Simulation summary

## Al(CH$_{3}$)$_{3}$(ads) on Rh(111) with an initial acetylacetonate coverage of 1.9 per nm², 1.57 nm² cell, acac: acetylacetonate
rev-vdW-DF2 results
remark: an adsorbed state may be short-lived
shortest bond from adsorbate Al to surface Rh: 2.43 Å
shortest bond from adsorbate C to surface Rh: 2.16 Å
longest Al-C bond length within the adsorbate: 2.29 Å

## ZnInGaO$_{4}$ (R3m), $\mathrm{Be_{Zn}}$, ordered model, neutral
r2SCAN + T-matrix results
remark: not checked against measurements; the real, disordered material conducts heat much less well
lowest resonant phonon-scattering frequency (sharp or broad, from the scattering phase shifts): 3.0 THz

## product complex of the gas-phase reaction Ru(EtCp)(dmpd) + SiH(NH2)3 → RuH(EtCp) + Si(NH2)3(CH(C(CH2)(CH3))2), singlet; second reactant: a molecular model of a hydride on nitride; surface modeled: silicon nitride; dmpd: 2,4-dimethylpentadienyl
ωB97X-D3(BJ) results
entropy at 298 K and 1 bar relative to the separated reactants: -197.3 J/(mol K)
total Hirshfeld charge on the first reactant's atoms: -0.04 e

## monoclinic ZrO$_{2}$, nearest-neighbor $\mathrm{Al_{Zr}}$–$\mathrm{Ge_{Zr}}$ pair, charge 0, spin 1/2, about C1 symmetry, nucleus: O with 1 Ge at 1.80 Å and 2 Zr at 2.26 to 2.32 Å, 2.45 Å from the atom with the most spin
HSE06 results
remark: a lower, rearranged state exists
principal ¹⁷O hyperfine value (smallest in size): -7.90 MHz
principal ¹⁷O hyperfine value (middle in size): -8.49 MHz
principal ¹⁷O hyperfine value (largest in size): -67.3 MHz
core-polarization part of the isotropic ¹⁷O hyperfine coupling: 16.3 MHz

## α-cristobalite SiO$_{2}$(101) slab bearing 4.9 single silanols (≡Si-OH) per square nanometer of surface, band of the torsion of OH bonded to Si (mixed with the wag of NH2 bonded to N and Ru; one mode per cell) at the reacting site after the step O-Ru(EtCp)* + N2H4 → O-Ru(NHNH2)* + EtCpH (earlier: Ru(EtCp)(dmpd) binds at O-H and loses dmpd as Hdmpd; dmpd = 2,4-dimethylpentadienyl), 1.6 nm² cell
r2SCAN+rVV10 results
remark: such values missed their lab check in r2SCAN+rVV10; the product may have lower forms
harmonic wavenumber: 960 cm-1

## interstitial H near the interface of HfO2 on Ge(001), 1.2 Å into the Ge from interface 2, the lower (001) face of Ge against HfO2, bonded to 1 O at charge +1, bonded to 1 O at charge -1
HISS results
remark: one site in one model; includes a wider rearrangement of the stack; the H stays a proton, with its electrons on the stack's own atoms; its depth differs with its charge; the same calculation in HSE06 missed its lab check
transition level above valence band of Ge (+1/-1): 0.89 eV

## reaction HCOOH* → HCO* + OH* on Ru(0001) precovered with 2.9 tmm per nm², 1.02 nm² cell, tmm: trimethylenemethane
harmonic transition-state theory on r2SCAN+rVV10//rev-vdW-DF2 results
remark: the same calculation in rev-vdW-DF2 missed its lab check on clean surfaces' barriers; any barrier to entering the layer is left out
log10 of the reaction probability per collision from the gas (300 °C, if the layer doesn't block it): 0.0

## wurtzite AlN, nearest-neighbor $\mathrm{C_{N}}$–$\mathrm{C_{N}}$ pair, charge +1, spin 1/2, about Cs symmetry, nucleus: N with 4 Al at 1.86 to 1.90 Å, 3.16 Å from the atom with the most spin, mean of 2 alike
HSE06 results
remark: this charge is never the stable one
isotropic ¹⁴N hyperfine coupling a: 4.52 MHz
axial ¹⁴N hyperfine coupling b (A∥ = a + 2b): 1.33 MHz
quadrupole coupling eQVzz/h of ¹⁴N: -0.32 MHz
field-gradient asymmetry η: 0.50
net spin on the atom (in its Voronoi cell): 0.023 electrons
net s spin on the atom (in its PAW sphere): 0.002 electrons

## amorphous GaZnO_x (Ga/Zn = 1/1), O atom (bonded to 1 Ga and 2 Zn; 3.14 Å from the defect) at an O vacancy holding two H (charge +2; as one H on metal and a hydroxyl; the missing O was bonded to 1 Ga and 2 Zn; nearest metals Ga at 1.7 Å, Zn at 2.1 Å, Zn at 2.1 Å, Zn at 2.9 Å and Zn at 3.8 Å)
r2SCAN results
remark: not checked against measurements; a learned potential made the glass; without the cell's charged background, about 0.2 eV higher per unit of positive charge; with the core hole its sign may differ
initial-state O 1s binding-energy shift (relative to its element's mean in the defect-free film): -0.37 eV
initial-state O 1s binding-energy shift (relative to the same atom without the defect): 0.38 eV

## amorphous GaZnO_x (Ga/Zn = 2/1), Zn atom (bonded to 4 O at 1.90 to 2.06 Å), defect-free, quenched sample 8
HSE06 on r2SCAN geometries results
remark: such values missed their lab check; a learned potential made the glass; the sign means little, as η is near 1
quadrupole coupling C_Q of ⁶⁷Zn: -14.8 MHz

## amorphous mixed oxide of indium, gallium and zinc in the atomic proportions 4:1:1, O atom (neighbours In at 2.04 Å (which has 6 O), In at 2.07 Å (5 O), In at 2.18 Å (6 O)), defect-free, quenched sample 6, 1 eV broadening, energy scale calibrated to ZnO's measured peak
r2SCAN with a full core hole results
remark: such values missed their lab check; a learned potential made the glass
onset of the O K-edge absorption (where the cross-section reaches 0.25 Mb): 531.27 eV
centroid of the O K-edge absorption (over 528 to 548 eV): 537.82 eV
peak energy of the O K-edge absorption (1st of 2 peaks): 533.2 eV
peak energy of the O K-edge absorption (2nd of 2 peaks): 539.7 eV

## amorphous InGaO_x (In/Ga = 1/2), Ga atom (bonded to 5 O; 3.42 Å from the defect) at an O vacancy (charge 0; the missing O was bonded to 3 Ga; nearest metals Ga at 1.5 Å, In at 2.2 Å, Ga at 2.8 Å, Ga at 2.9 Å and Ga at 3.4 Å)
HSE06 on r2SCAN geometries results
remark: such values missed their lab check; a learned potential made the glass
quadrupole coupling C_Q of ⁷¹Ga: 17.9 MHz

## monoclinic HfO$_{2}$, nearest-neighbor $\mathrm{La_{Hf}}$–$\mathrm{Zr_{Hf}}$ pair, charge +1, spin 1, about C1 symmetry, nucleus: O with 2 Hf at 2.05 to 2.11 Å, 1 O at 2.10 Å and 1 La at 2.34 Å, 3.36 Å from the atom with the most spin
r2SCAN on HSE06 geometries results
remark: in a test radical the isotropic part was over 25% off the all-electron value
isotropic ¹⁷O hyperfine coupling a: -38.7 MHz
axial ¹⁷O hyperfine coupling b (A∥ = a + 2b): -38.5 MHz

## a single In adatom on Fe(100)
r2SCAN+rVV10 results
remark: this method missed its lab check on metal adatoms
adsorption energy from the free atom (negative if bound): -3.052 eV

## 4H-SiC, nearest-neighbor $\mathrm{F_{C}}$–$\mathrm{F_{i}}$ pair, on the quasi-cubic site of C, net spin 0 μB at charge +2 and 1 μB at charge +1
HISS results
remark: from an extrapolated curve; such barriers missed their lab check, and real ones can be far lower
classical capture barrier from the configuration-coordinate curves (electron capture at charge +2): 0.88 eV

## reactant complex of the gas-phase ligand exchange MoO2(acac)2 + BH3 → MoH(O)2(acac) + BH2OC(CH3)(CHC(CH3)(O)), singlet; acac: acetylacetonate
ωB97X-D3(BJ) results
B-O distance (bond that the reaction forms): 3.26 Å
B-O Mayer bond order (bond that the reaction forms): 0.00

## Bi$_{3}$SbTe$_{6}$ (R-3m), $\mathrm{B_{i}}$, an ordered alloy
r2SCAN+rVV10 results
distance from the B atom to its nearest neighbour, Te (charge +3): 2.28 Å
distance from the B atom to its nearest neighbour, Te (charge +1): 2.31 Å

## periclase (MgO), nearest-neighbor $\mathrm{Al_{Mg}}$–$\mathrm{Ti_{Mg}}$ pair, charge +1, spin 1, about C2v symmetry, nucleus: Ti with 6 O at 2.14 to 2.17 Å, part of the defect and with the most spin
DD-PBE0 on HSE06 geometries results
net spin on the atom (in its Voronoi cell): 1.687 electrons

## HfSi$_{2}$ (Cmcm), C49 structure, axes c < a < b, in tension along [001], other stresses relaxed
PBEsol results
true tensile stress (at 1% tensile strain): 2.34 GPa
true tensile stress (at 2.5% tensile strain): 5.67 GPa
true tensile stress (at 5% tensile strain): 10.2 GPa
true tensile stress (at 7.5% tensile strain): 13.6 GPa
true tensile stress (at 10% tensile strain): 16.5 GPa

## V_As close to the interface of Al$_{2}$O$_{3}$ and As-terminated GaAs(001), 9.4 Å into the GaAs from interface 1, the upper As-terminated (001) face of GaAs against Al2O3, at a site bonded to 4 Ga
r2SCAN results
remark: one site in one model; the same calculation in HSE06 missed its lab check
effective correlation energy U (charge +2): -0.32 eV
effective correlation energy U (charge +1): 0.94 eV
effective correlation energy U (charge 0): -0.05 eV

## Al(hfac)I adsorbed on Al/Cu-terminated η2-CuAl(001) (axes b < c < a), hfac: hexafluoroacetylacetonate
rev-vdW-DF2 results
net Bader charge on the adsorbate: -1.30 e
work function change on adsorption (one adsorbate per 1.48 nm²): 0.66 eV
highest harmonic wavenumber of the adsorbate: 3100 cm-1

## otherwise clean GaSb(110) surface, reaction SiH3* → SiH2* + H* (decomposition of an adsorbed fragment; the group's H moves to a surface Ga atom that is two bonds from its site, and its Si atom bonds to a surface Sb atom that is bonded to its site) at two bonded surface atoms (Ga-SiH3 and Sb-H), 1.58 nm² cell
transition-state theory on RPBE//r2SCAN+rVV10 results
remark: r2SCAN+rVV10 missed its lab check on barriers
log10 of the rate constant of crossing the barrier in s⁻¹ (400 °C): 1.8
log10 of the rate constant of crossing the barrier in s⁻¹ (550 °C): 3.7
log10 of the rate constant of crossing the barrier in s⁻¹ (700 °C): 5.0

## amorphous In-Zn oxide (In:Zn = 1:1), O atom (of those within 4 Å) whose 1s level changes most at an O vacancy (charge +2)
LAK ΔSCF on r2SCAN geometries results
remark: not checked against measurements; a learned potential made the glass; some sites aren't minima in HSE06; some sites include a lasting rearrangement of the glass
scatter (1σ) of the core-level O 1s binding-energy shift (over 32 sites): 0.40 eV

## bare β-Si3N4(0001), surface Si atom (bonded to 3 N, and to N of the adsorbate; 0.3 Å below the adsorbate-free surface's top heavy atom) beside intact adsorbed N2H4, coverage 0.67 per nm²
r2SCAN on r2SCAN+rVV10 geometries results
remark: the surface is metastable, as it has a lower form
Bader charge of Si (ground state): 3.04 e
Bader charge of Si (with the core hole, counting its charge): 2.95 e